First-principles data

- gaseous c-C4H2F6, name: 1,1,2,2,3,3-hexafluorocyclobutane: r2SCAN-D4//ωB97X-D3(BJ) (remark: not checked against measurements; the ion is at best metastable) adiabatic electron affinity (the anion is much stretched) -0.03 eV, anion vertical detachment energy (the anion is much stretched) 2.62 eV
- wet-etch step in which aqueous OH⁻ cleaves GeH$_3$-H at the Ge-H bond, microsolvated by 3 extra waters, 1 mol/L etchant, associative route: DLPNO-CCSD(T)/CBS//B3LYP-D4 plus ωB97M-V/SMD solvation (remark: this method missed its lab check; no saddle was found, so a constrained structure stands in for it) Gibbs energy of the second transition state relative to the separated reactants (Ge-H breaks, 25 °C) 128.8 kJ/mol
- the gas-phase reaction iPr-dad → CH3CH(CH3)NCHCHNCHCH3 + CH3, iPr-dad: 1,4-diisopropyl-1,4-diazabutadiene: ωB97M-V//PBE0-D3(BJ) reaction enthalpy at 298 K 293.7 kJ/mol
- α-cristobalite SiO$_2$(101) at a surface chlorine coverage of 4.9 nm⁻², surface Si atom (bonded to 3 O and Cl; 1.9 Å below the surface's top heavy atom; one of 4 alike): PBEsol ΔSCF on r2SCAN+rVV10 geometries (remark: its lab check passed, but had no case like this) core-level Si 2p3/2 binding energy (from the vacuum level, calibrated to one measured line) 108.92 eV, core-level Si 2p3/2 binding-energy shift (relative to the substrate's own line) 0.15 eV
- MnO$_3$ + Cl⁺ + 2e⁻ channel in the electron ionization of gas-phase MnO$_3$Cl: PBE0-D3(BJ)//ωB97X-D3(BJ) (remark: not checked against measurements; the double hybrid and the other functionals disagree) thermochemical threshold energy at 0 K 15.27 eV
- layered hexagonal (held flat) GaN with Zn on 16.7% of the cation sites and Ta on 8.33% of the cation sites, stress-free, one quasi-random Ga36Zn8Ta4N48 cell: HSE06 on r2SCAN+rVV10 geometries (remark: not checked against measurements) highest filled level relative to the wurtzite phase's (aligned at the anions) 0.03 eV, lowest empty level relative to the wurtzite phase's (aligned at the anions) -0.16 eV
- reaction Ru(C6H6)(chd)(g) → Ru(s) + 5/3 C6H6(g) + C2H4(g), chd: 1,3-cyclohexadiene: ωB97M(2) with measured sublimation enthalpies (remark: the same calculation in ωB97M-V missed its lab check) reaction enthalpy at 298 K -0.21 eV
- bare W(110), reaction HfCp(NMe2)3 → C11H22HfN3* + H* (by C-H scission; HfCp(NMe2)3 = (cyclopentadienyl)tris(dimethylamido)hafnium) at a full inhibitor layer of butyl(dimethylamino)dimethylsilane (bound by SiMe2(nBu)(NMe2) → SiC8H20N* + ½ H2; 2.0 per nm²), 1.48 nm² cell, gas at 10 Pa: transition-state theory on r2SCAN+rVV10 (remark: not checked against measurements; a product has no bond to the surface, and might desorb; assumes that the H is carried off; with estimated vibrations) log10 of the net rate per site in s⁻¹, ignoring competing reactions (150 °C) -13.4, log10 of the net rate per site in s⁻¹, ignoring competing reactions (250 °C) -12.2, log10 of the net rate per site in s⁻¹, ignoring competing reactions (350 °C) -11.4
- additional lithium atom in the amorphous Ta$_{50}$Si$_{20}$N$_{30}$ matrix, seeded in the largest open-volume sites and relaxed, site-averaged: DFT (r2SCAN) (remark: not checked against measurements; a learned potential made the glass) solution energy (against bulk Li) -0.04 eV
- CH$_2$C(ads) → CHC(ads) + H(ads) on Al-terminated Al$_3$Ti(110): rev-vdW-DF2 C-H distance in the transition state (breaking bond) 1.82 Å, magnitude of the transition state's imaginary frequency (rigid slab) 772 cm-1, net Bader charge on the adsorbate in the transition state -2.75 e, zero-point correction to the forward barrier -0.18 eV
- elementary step Si$_2$H$_6$* + * → SiH$_3$SiH$_2$* + H* on Cu(111): optB88-vdW//rev-vdW-DF2 (remark: not checked against measurements; an adsorbate has partly split) reaction energy (each species adsorbed separately) -0.06 eV
- Mo2N (I41/amd), randomly placed Cl atoms on N sites, 12.0 per 100 lattice sites, or 36% of the N sites, atoms at rest, averaged over directions: PBEsol + Kubo-Greenwood (remark: not checked against measurements; the perfect host distorts too; even the perfect host changes shape in PBEsol, so it may not keep this structure; the lattice partly rebuilt itself on relaxing; a cell changed shape, which a film might not allow; not fully relaxed) residual resistivity 149 μΩ cm, residual resistivity per defect concentration 12 μΩ cm per % of sites
- a single Cu adatom on bare NiAl(110): rev-vdW-DF2 (remark: the same calculation in r2SCAN+rVV10 missed its lab check on barriers) hopping diffusion barrier in the easiest direction 0.361 eV
- water-solvated [Si(H$_3$SiO$_4$)(OH)$_3$] complex, tetrahedral, singlet, ligand bound by 1 O, protonated at O ×3; ligand, in any protonation state: silicate: ωB97M-V/SMD//B3LYP-D4 with no outer waters Wiberg bond order from Si to the ligand's O 0.71, lowest Wiberg bond order from Si to hydroxide 0.75, highest Wiberg bond order from Si to hydroxide 0.76
- amorphous HfO$_2$ surface with an OH density of 6.7 nm⁻², reaction O-H* + Hf(NMe2)4 → O-Hf(NMe2)3* + HNMe2 (Hf(NMe2)4 = tetrakis(dimethylamido)hafnium) at a full inhibitor layer of benzenethiol (bound by PhSH + OH* → C6H5S* + H2O; 4.2 per nm²), lateral cell area: 1.19 nm²: ωB97M-V//r2SCAN+rVV10 (remark: not checked against measurements; from a constrained structure, not a true saddle; one patch of a glass that a learned potential made) transition-state energy (relative to the separated reactants) 2.02 eV, activation barrier (from the adsorbed state) 2.85 eV, shift of the transition-state energy by the inhibitor (inhibited less uninhibited surface, each at its best site) 4.15 eV
- 4H-carborundum, defect pair of C-site N and an O interstitial defect, 4H polytype, charge -1, on the C site with 4 Si at 1.89 Å, atom: O with 3 Si at 1.69 to 1.77 Å, part of the defect: PBEsol ΔSCF on r2SCAN geometries (remark: such values missed their lab check) core-level O 1s binding-energy shift (relative to O on C's site at charge +2) -4.13 eV
- indium gallium zinc oxide (InGaZnO$_4$) (P2/m, #10), Ga-site Fe, cation-ordered structure, total magnetic moment 4 μB for q = +1 and 5 μB for q = 0: hybrid DFT (HSE06) (remark: such energies were too low in their lab check) vertical emission energy if radiative (electron capture at charge +1) 1.21 eV, vertical photoionization energy (hole release from charge +1) 1.81 eV
- the gas-phase reaction Ti(C5Me5)(OiPr)3 → Ti(C5Me5)(OiPr)2 + OiPr: ωB97M(2)//PBE0-D3(BJ) (remark: not checked against measurements) bond dissociation enthalpy at 298 K 386.7 kJ/mol
- the gas-phase dissociative ionization e⁻ + RuBr2(CO)3 → RuBr(CO)3 + Br⁺ + 2 e⁻: r2SCAN-D4//ωB97X-D3(BJ) (remark: not checked against measurements) thermochemical threshold energy at 0 K 14.52 eV
- gaseous SnMe3(acac), name: (acetylacetonato)trimethyltin: binary-encounter-Bethe (BEB) theory on Hartree-Fock orbitals with an ωB97M-V threshold (remark: not checked against measurements) electron-impact ionization rate coefficient (Maxwellian electrons, kT = 2 eV) 6.4e-16 m³/s, electron-impact ionization rate coefficient (Maxwellian electrons, kT = 3 eV) 4.9e-15 m³/s, electron-impact ionization rate coefficient (Maxwellian electrons, kT = 5 eV) 3.2e-14 m³/s, electron-impact ionization rate coefficient (Maxwellian electrons, kT = 10 eV) 1.7e-13 m³/s
- bond cleavage in SiClCH3* to yield CH3* and SiCl* on the Si-terminated TiSi(210) slab (bulk cell with b < c < a): rev-vdW-DF2 (remark: not checked against measurements) reaction energy (each species adsorbed separately) 0.66 eV
- vacancy of Hf beside a vacancy of S in free-standing monolayer 1T-HfS2: hybrid DFT (HSE06) most stable charge with Fermi level in mid gap 0.00 e, highest stable charge 2 e, lowest stable charge -2 e
- HCHO adsorbed at the hydroxylated (001) surface of anatase TiO$_2$, with a terminal OH density of 4.7 nm⁻², coverage 0.78 × 10¹⁴ cm⁻², molecular state: r2SCAN+rVV10 (remark: the real surface's reconstruction is left out; at best metastable, as a reacted form is lower in r2SCAN+rVV10) shortest hydrogen bond (O-H···O, from the surface's H to the acceptor) 1.63 Å, largest change in C-O bond length on adsorption 0.015 Å, largest change in C-H bond length on adsorption -0.009 Å
- zinc blende Al0.67Sc0.33N with Ga on 16.7% of the cation sites, stress-free, one quasi-random Al24Sc16Ga8N48 cell: DFT (LDA) (remark: not checked against measurements) energy relative to the wurtzite phase 90.3 meV per formula unit